{"formula": "MoRu", "sg": "Pm-3m", "xc": "r2SCAN+D3(BJ)-ATM", "magnetization M [Bohr magnetons per atom]": 0.68}
{"formula": "(11-20) CoPdNi surface", "sg": "P3m1", "case": "6.5 Å slab", "xc": "PBEsol", "mean density of states in a window of roughly ±0.2 eV centred on EF [states/eV per atom]": 1.205, "degree of spin polarisation around EF [%]": -66.96, "maximum local spin moment [μB]": 1.971}
{"formula": "Tl3NSeS2", "sg": "Cm", "xc": "PBE", "average distance from Se to the nearest atom [Å]": 1.997, "average distance from S to the nearest atom [Å]": 1.745}
{"formula": "SrCaTi2O6", "sg": "Fm-3m", "xc": "r2SCAN", "Voigt–Reuss–Hill shear modulus [GPa]": 119.7, "VRH-averaged elastic modulus E [GPa]": 297.4, "isotropic Poisson ratio (VRH)": 0.242, "polycrystalline longitudinal elastic wave velocity vl [km/s]": 8.803, "shear sound speed (polycrystalline) [km/s]": 5.136, "Debye temperature from elastic constants [K]": 747.4}
{"formula": "Li2TaNbO6", "sg": "R3", "case": "neutral lithium vacancy defect (site 1 of 2), cell size N_atoms = 40", "xc": "r2SCAN", "net magnetic moment of the simulation cell (spin only) [μB]": 1, "maximum local spin moment [μB]": 0.144}
{"formula": "MgGa2GeN4", "sg": "Pmm2", "case": "neutral germanium-on-gallium antisite defect, cell size N_atoms = 32", "xc": "PBEsol", "mean outward NN displacement Δr around the defect [Å]": -0.060, "max. displacement of host atoms [Å]": 0.069}
{"formula": "(11-20) Al2PSb surface", "sg": "P3m1", "case": "8.2 Å slab", "xc": "HSEsol", "E_vac − E_VBM [eV]": 5.56}
{"formula": "LaYGeI2", "sg": "R3m", "case": "two-dimensional crystal, 3-layer", "xc": "PBE+D3(BJ)", "remark": "doubtful", "electron affinity χ [eV]": 4.78}